First-principles data

yttrium cobalt carbide (YCoC) in #123 / DFT-r2SCAN / mean Bader basin volume (Y) 14.5 Å³ / mean Bader basin volume (Co) 17.7 Å³ / mean Bader basin volume (C) 13.8 Å³
K2NaPaTe4 in P2/m / r²SCAN+rVV10 / mean Bader basin volume (K) 22.7 Å³ / mean Bader basin volume (Na) 10.0 Å³ / mean Bader basin volume (Pa) 22.6 Å³ / mean Bader basin volume (Te) 52.1 Å³
Zr₄SiSb₇ in #6 / DFT-r2SCAN / mean Bader basin volume (Zr) 15.5 Å³ / mean Bader basin volume (Si) 20.7 Å³ / mean Bader basin volume (Sb) 28.1 Å³
Ba₅Sb₃O in #140 / r²SCAN+rVV10 / mean Bader basin volume (Ba) 30.2 Å³ / mean Bader basin volume (Sb) 53.9 Å³ / mean Bader basin volume (O) 18.6 Å³
V3W in Fm-3m / DFT-r2SCAN / mean Bader basin volume (V) 11.5 Å³ / mean Bader basin volume (W) 21.6 Å³
MnPt₂Al₈ intermetallic in #71 / DFT-r2SCAN / mean Bader basin volume (Mn) 17.0 Å³ / mean Bader basin volume (Pt) 35.4 Å³ / mean Bader basin volume (Al) 9.9 Å³
rubidium cadmium chloride (RbCdCl₃) in #62 / r²SCAN+rVV10 / mean Bader basin volume (Rb) 26.1 Å³ / mean Bader basin volume (Cd) 16.1 Å³ / mean Bader basin volume (Cl) 30.2 Å³
Ca₂Zn₃Ga intermetallic in #8 / DFT-r2SCAN / mean Bader basin volume (Ca) 14.5 Å³ / mean Bader basin volume (Zn) 23.2 Å³ / mean Bader basin volume (Ga) 25.9 Å³